MgO2Zn in P3m1, neutral O vacancy defect (Vac_{O}) (site 2 of 6), 36 atoms per supercell by BLYP => calculated largest gap near EF 0.580 eV, calculated energy of the lowest unoccupied state relative to the highest occupied state 0.468 eV [experimental value: Mg0.5Zn0.5O (alloy): band gap = 4.5 eV (film)]
CaCd5O6 in C2/m, S dopant on an O site (S_{O}) (next to 2 Ca and 4 Cd), 1-in-12 replacement by HSE06 => calculated largest gap near EF 1.085 eV, calculated energy of the lowest unoccupied state relative to the highest occupied state 1.085 eV